{"formula": "tetragonal Pt3AgZn2", "sg": "#123", "xc": "optB88-vdW", "calculated bandgap energy [eV]": 0.00}
{"formula": "CuGaCl4", "sg": "I-4", "xc": "DFT (PBEsol)", "G_VRH [GPa]": 6.46, "Young's modulus (Voigt–Reuss–Hill average) [GPa]": 15.44, "elastic constant C11 [GPa]": 13.01, "elastic constant C12 [GPa]": 1.78, "elastic constant C13 [GPa]": 8.80}
{"formula": "brookite TiO2", "sg": "#61", "xc": "r2SCAN meta-GGA", "lattice parameter along the a axis [Å]": 5.149, "b-axis length [Å]": 9.195, "lattice parameter c [Å]": 5.459, "ρ [g/cm³]": 4.104, "avg. NN distance rNN [Å]": 1.889, "shortest Ti nearest-neighbour distance [Å]": 1.871, "experiment": "a = 9.19 Å (oP24, on the paper's own axes), density 4.17 g/cm³ (brookite, given as relative density)"}
{"formula": "orthorhombic MgCdPb2O4", "sg": "#25", "case": "cell parameters taken from MgCdSn2O4", "xc": "sX-LDA", "calculated minimum direct energy gap [eV]": 1.383, "median optical transition energy E_med [eV]": 4.569}
{"formula": "tetragonal WRuCu", "sg": "#107", "case": "(110)-plane biaxial strain: -2%", "xc": "MACE-MPA-0 (machine-learned potential)", "strain energy [meV per atom]": 19.66, "direction-averaged in-plane stress σip (positive for tension) [GPa]": -12.17}
{"formula": "rhombohedral In4Ga2AlP7", "sg": "#160", "case": "uniaxially strained by +0.5% along [1-100]", "xc": "HSE06 hybrid DFT", "calculated bandgap energy [eV]": 1.56}
{"formula": "monoclinic RhCu11", "sg": "#12", "xc": "PET-OMat-S (machine-learned potential)", "incompressibility [GPa]": 149}
{"formula": "Sn3Si3C8", "sg": "R3m", "xc": "DFT (PBEsol)", "formation enthalpy [eV/atom]": 0.70}